First-principles data

CoMnNi<sub>4</sub> intermetallic in Pm, #6 / PET-OMat-S (machine-learned potential) / atomic volume 11.1 Å^3/atom
C<sub>7</sub>H<sub>5</sub>NO<sub>5</sub> in P-1, #2, -0.8% isotropic strain within the (100) plane / DD-r²SCANH / computed minimum vertical band gap 5.167 eV
TiPt2Se3Te3 in P31m / HSE06+D3(BJ) (remark: doubtful: it includes the strain energy of another functional's geometry) / E<sub>f</sub> -0.56 eV per atom
HfZrSiO<sub>6</sub> in I4mm, #107 / optB88-vdW / computed minimum vertical band gap 1.269 eV
scandium indium nitride Sc<sub>4</sub>In<sub>3</sub>N<sub>7</sub> in I4/mmm, #139, I4/mmm site ordering, fraction of unlike pairs = 57% / DFT-r2SCAN / E<sub>f</sub> -1.20 eV per atom
MnPb4 in Fmmm, -1% biaxial strain in the (001) plane / DFT-r2SCAN (remark: not the ground state) / a-axis length 6.643 Å / lattice constant b 6.660 Å / c-axis length 13.21 Å / calculated density 10.04 g/cm3 / avg. NN distance r<sub>NN</sub> 2.920 Å / shortest Pb nearest-neighbour distance 2.920 Å
Sc<sub>4</sub>RhCo<sub>2</sub>Zn intermetallic in R-3m, #166 / DFT-HSE06 (remark: doubtful: a missing or small moment may come from starting with too little spin, or none) / DOS within ~0.2 eV of E<sub>F</sub> 0.300 states/eV per atom
calcium lanthanum yttrium telluride CaLaY<sub>2</sub>Te<sub>4</sub> in P2/m, #10 / r²SCAN+SOC / DOS within ~0.2 eV of E<sub>F</sub> 0.527 states/eV per atom
Ba3SrTa2O9 in P63/m, +2.4% biaxial strain in the (0001) plane, other dimensions held / DFT-r2SCAN (remark: doubtful) / hole conductivity effective mass (directional harmonic mean) 6.989 m_0
NaBa2O6I in Fm-3m / DFT (LDA) / bulk modulus 104 GPa
Pd<sub>3</sub>Co<sub>7</sub> intermetallic in C2/m, #12 / PET-OMat-S (machine-learned potential) / E<sub>f</sub> 0.06 eV per atom
Fe<sub>5</sub>NiPt<sub>6</sub> intermetallic in Immm, #71 / DFT-r2SCAN (remark: not the ground state) / atomic volume 13.8 Å^3/atom
sodium mercury phosphide Na<sub>4</sub>HgP<sub>2</sub> in R-3m, #166 / PBEsol+D3(BJ) / electron effective mass 0.22 m_0
spinel ZnGa<sub>2</sub>O<sub>4</sub> in Fd-3m, #227 / DFT (LDA) / electron effective mass 0.24 m_0
NbNi<sub>2</sub>Ag<sub>3</sub>Al<sub>2</sub> intermetallic in P3m1, #156 / DFT-r2SCAN / calculated density 7.921 g/cm3 / avg. NN distance r<sub>NN</sub> 2.530 Å / a-axis length 4.227 Å / c-axis length 7.965 Å / Ag-site bond distance averaged over the first neighbor shell 2.764 Å
Sc<sub>6</sub>CuTeSe in P-62c, #190 / DFT-HSE06 (remark: doubtful: it includes the strain energy of another functional's geometry) / energy per atom referenced to the P-6 atomic arrangement 5.039 meV/atom